DFT results

According to DFT-HSE06, hexagonal LaAuGe(11-20) surface [P-6m2] (6.6 Å film) has a theoretical E_gap of 0.00 eV.